Simulation summary

the reaction WF6(g) + 7/2 SiH4(g) → WSi2(s) + 3/2 SiF4(g) + 7 H2(g) was studied in r2SCAN+rVV10//rev-vdW-DF2 (remark: this method missed its lab check, putting depositions too far uphill), where its electronic reaction energy equals -6.73 eV, its reaction free energy with each gas at 1 bar (200 °C) equals -8.79 eV, its reaction free energy with each gas at 1 bar (300 °C) equals -9.18 eV and its reaction free energy with each gas at 1 bar (400 °C) equals -9.59 eV. MoCl5 adsorbed on a full inhibitor layer of bis(dimethylamino)dimethylsilane (bound by SiMe2(NMe2)2 + H* → SiC4H12N* + C2H7N; 1.8 per nm²) on amorphous Al2O3 with 7.2 OH per nm² (1.11 nm² cell, gas at 10 Pa) was studied in transition-state theory on rev-vdW-DF2//r2SCAN+rVV10 (remark: not checked against measurements; it binds more strongly between the inhibitors; one patch of a glass that a learned potential made; the slab has a lower form; with estimated vibrations), where its log10 of the equilibrium fractional coverage by the intact molecule, ignoring reactions (400 °C) equals -8.9. The (11-20) face of hexagonal GaN (P6_3mc) (hexagonal wurtzite, slab model 19.1 Å thick, atomic positions relaxed in the 1×1 surface unit cell, split between atomic planes spaced 1.59 Å, each surface exposing both gallium and nitrogen) was studied in DFT-r2SCAN (remark: may be a surface state), where its depth of the highest filled level below the vacuum level equals 6.05 eV. One H2 molecule in a-Si:H (10% H, H12Si108 cell) (at one cell's bottleneck, in a ring of 7 Si atoms, centred 1.97 Å from the nearest atom of the undisturbed glass, closest contact H to Si 1.94 Å, at the transition state) was studied in r2SCAN+rVV10 (remark: a learned potential made the glass; for the intact gas, which may also react with the glass), where its harmonic wavenumber of the guest with the glass held still (highest mode) equals 3570 cm-1, its harmonic wavenumber of the guest with the glass held still (2nd highest mode) equals 980 cm-1, its harmonic wavenumber of the guest with the glass held still (3rd highest mode) equals 700 cm-1, its harmonic wavenumber of the guest with the glass held still (4th highest mode) equals 630 cm-1 and its harmonic wavenumber of the guest with the glass held still (5th highest mode) equals 330 cm-1. Rh–ring bond cleavage in Rh(cyclo[CCHCHCHCH])(CO)2* on Rh(211) to give adsorbed Rh(CO)2 and adsorbed cyclo[CCHCHCHCH] was studied in optB88-vdW//rev-vdW-DF2 (remark: this method puts whole depositions too far uphill), where its reaction energy (each species adsorbed separately) equals -0.09 eV. Within DFT-r2SCAN, the metal atom (of those within 4 Å) whose 1s level changes most at interstitial H (charge +1) in amorphous In-Ga-Zn oxide (In:Ga:Zn = 5:1:3) (remark: such values missed their lab check; a learned potential made the glass; some sites aren't minima in HSE06; some sites include a lasting rearrangement of the glass) is found to have a size of the quadrupole coupling C_Q of ⁶⁷Zn (mean over 6 sites where that is Zn) of 25.8 MHz, a size of the quadrupole coupling C_Q of ⁶⁷Zn (lowest of 6 sites where that is Zn) of 17.0 MHz, a size of the quadrupole coupling C_Q of ⁶⁷Zn (highest of 6 sites where that is Zn) of 46.2 MHz and a scatter (1σ) of the size of the quadrupole coupling C_Q of ⁶⁷Zn (over 6 sites where that is Zn) of 12.7 MHz. MoO2Cl2 adsorbed on a full inhibitor layer of butyl(dimethylamino)dimethylsilane (bound by SiMe2(nBu)(NMe2) → SiC8H20N* + ½ H2; 2.0 per nm²) on pristine Mo(110) (in-plane cell area 1.54 nm²) was studied in optB88-vdW//r2SCAN+rVV10 (remark: not checked against measurements; the adsorbed precursor is ionized, so this holds only at about one per cell), where its molecular adsorption energy (negative if bound) equals -1.21 eV. Within PBE0-D3(BJ) on r2SCAN+rVV10 geometries, one H2 molecule in Ga2O3 in non-crystalline form (remark: not checked against measurements; a learned potential made the glass; for the intact gas, which may also react with the glass) is found to have a barrier to permeation (highest point of the easiest path through the glass, relative to the free gas, median over 5 cells) of 1.66 eV. Within DFT-r2SCAN, an O atom (bonded to 2 In and 1 Ga; 2.78 Å from the defect) at an O vacancy holding one H (charge +1; as H on metal; the missing O was bonded to 3 In and 1 Zn; nearest metals In at 1.9 Å, Zn at 2.0 Å, In at 2.5 Å, In at 3.1 Å and Zn at 3.5 Å) in amorphous In-Ga-Zn oxide (In:Ga:Zn = 4:2:3) (remark: such values missed their lab check; a learned potential made the glass) is found to have a quadrupole coupling C_Q of ¹⁷O of 4.12 MHz and a field-gradient asymmetry η of 0.18. Within r2SCAN+rVV10, Y substituting for Hf paired with an O vacancy at the 180° domain wall on (100) in polar orthorhombic (Pca2₁) Hf0.5Zr0.5O2 (tetragonal displacement pattern kept, polar layers unshifted, cations ordered on alternate (001) planes, +1 charge state, defect at (x, y, z) = (0, 0, 0) and (0.25, -0.25, -0.25) of the nonpolar parent cell, 3-fold O site, areal defect density 1/(51 Å²) on the wall) (remark: not checked against measurements; uncorrected for its images' field, which can attract the wall) is found to have a size of its energy difference between the two domains of 0.245 eV. Within binary-encounter-Bethe (BEB) theory on Hartree-Fock orbitals with an ωB97M-V threshold, gaseous MgMe (name: methylmagnesium) (remark: not checked against measurements) is found to have an electron-impact ionization rate coefficient (Maxwellian electrons, kT = 2 eV) of 1.4e-15 m³/s, an electron-impact ionization rate coefficient (Maxwellian electrons, kT = 3 eV) of 6e-15 m³/s, an electron-impact ionization rate coefficient (Maxwellian electrons, kT = 5 eV) of 2.3e-14 m³/s and an electron-impact ionization rate coefficient (Maxwellian electrons, kT = 10 eV) of 7.6e-14 m³/s. Within transition-state theory with Eckart tunneling on r2SCAN-D4//ωB97X-D3(BJ), the gas-phase abstraction SiH2Cl2 + O → SiHCl2 + OH is found to have a log10 of the rate constant in cm³ molecule⁻¹ s⁻¹ (100 °C, high-pressure limit) of -9.2, a log10 of the rate constant in cm³ molecule⁻¹ s⁻¹ (200 °C, high-pressure limit) of -9.3, a log10 of the rate constant in cm³ molecule⁻¹ s⁻¹ (300 °C, high-pressure limit) of -9.4 and a log10 of the rate constant in cm³ molecule⁻¹ s⁻¹ (400 °C, high-pressure limit) of -9.5. Ni on Al's site at the coherent twin boundary on (111) in cubic Al (Fm-3m) was studied in r2SCAN (VASP) (remark: not checked against measurements), where its segregation energy (on the site nearest the fault plane, negative if bound) equals 0.023 eV and its segregation energy (on the lowest site near the fault, negative if bound) equals -0.020 eV. Within r2SCAN-D4//PBE0-D3(BJ), the gas-phase reaction TeClBr → TeCl + Br (remark: spin-orbit coupling is treated only roughly) is found to have a bond dissociation enthalpy at 298 K of 207.4 kJ/mol. Within optB88-vdW//rev-vdW-DF2, the surface reaction IrCl(CO)3* + H* ⟶ Ir(CO)3* + HCl* on the Ir(111) slab (remark: this method puts whole depositions too far uphill) is found to have a reaction energy (each species adsorbed separately) of 0.96 eV. the second transition structure along the aqueous pathway for H3PO4-facilitated Si–N scission by water in silicon nitride modeled as a Si(NH2)2F-N(SiH3)2 cluster (3 further explicit waters, etchant at 1 mol/L, associative path; at this point: H transfer) was studied in ωB97M-V/SMD//B3LYP-D4, where its Si-N Wiberg bond order (bond to the leaving group) equals 0.74, its intrinsic atomic orbital charge on the central Si equals 1.81 e and its intrinsic atomic orbital charge on the leaving N equals -1.32 e. Pd diffusion via vacancies in cubic TiN (Fm-3m) (substitutional on the N site, paired with V_N) was studied in optB86b-vdW on r2SCAN geometries (remark: the same calculation in r2SCAN missed its lab check), where its activation energy of diffusion at a fixed vacancy concentration equals 3.48 eV. the gas-phase ion-pair formation e⁻ + TiCpBr3 → TiCpBr2⁺ + Br⁻ + e⁻ was studied in PBE0-D3(BJ)//ωB97X-D3(BJ) (remark: not checked against measurements), where its thermochemical threshold energy at 0 K equals 7.31 eV. Within optB88-vdW//rev-vdW-DF2, the reaction AlH3(N(CH3)3)* → AlH2(N(CH3)3)* + H* on Al/Ir-terminated IrAl(110) (remark: the same calculation in rev-vdW-DF2 missed its lab check; it probably has a faster way to split) is found to have an activation barrier from the adsorbed reactant of 0.18 eV and an energy of the transition state relative to the gas-phase reactant of -3.31 eV. wurtzite GaN doped with 25% Er on the cation sites (0 GPa, Ga36Er12N48 quasirandom supercell, single configuration) was studied in DFT (LDA) (remark: not checked against measurements), where its lattice constant a equals 3.301 Å and its lattice constant c equals 5.216 Å. a single W adatom on W(110) with Ru in a quarter of its top layer was studied in transition-state theory on RPBE with r2SCAN+rVV10's prefactor (remark: not checked against measurements; the added element's arrangement is assumed), where its rate per path of hopping in the easiest direction (25 °C) equals 1.9e-08 s⁻¹, its rate per path of hopping in the easiest direction (100 °C) equals 0.00021 s⁻¹, its rate per path of hopping in the easiest direction (250 °C) equals 8.1 s⁻¹ and its rate per path of hopping in the easiest direction (400 °C) equals 2900 s⁻¹. the complexation equilibrium [Ca(H2O)9]²⁺ + H2PO4⁻ ⇌ [Ca(H2PO4)(H2O)7]⁺ + 2 H2O in water (ligand, in any protonation state: phosphate) was studied in ωB97M-V/C-PCM//B3LYP-D4 with no outer waters (remark: the same calculation in ωB97M-V/SMD missed its lab check), where its log10 of the binding constant at 25 °C equals 7.6. An O atom (bonded to 1 In, 1 Ga and 2 Zn; to 1 In, 1 Ga and 1 Zn without the defect; 3.96 Å from the defect) at an O vacancy holding two H (charge +2; as one H on metal and a hydroxyl; the missing O was bonded to 2 In and 2 Zn; nearest metals In at 2.0 Å, Zn at 2.5 Å, In at 2.8 Å, Zn at 3.1 Å and Zn at 3.5 Å) in a-InGaZnO (In:Ga:Zn = 1:1:2) was studied in HSE06 on r2SCAN geometries (remark: such values missed their lab check; a learned potential made the glass), where its quadrupole coupling C_Q of ¹⁷O equals -2.93 MHz. an unsupported 8-cation-layer (011) slab cleaved from ferroelectric o-HfO2 (Pca21) (polar axis ∥ c, biaxial strain ε = +1.5%, uncapped) was studied in r2SCAN on r2SCAN+rVV10 geometries (remark: not checked against measurements; it may have no barrier to the lower form; only metastable), where its vacuum level at the polarization's positive face minus that at its negative face equals -1.72 eV.